According to HSEsol, BaAg2SiTe4 [I-42m, tetragonal] has a computed direct band gap of 0.59 eV, a computed E_gap with SO coupling of 0.61 eV, a crystal density of 5.96 g/cm³ and a ΔE vs. competing phases of 6 meV/atom.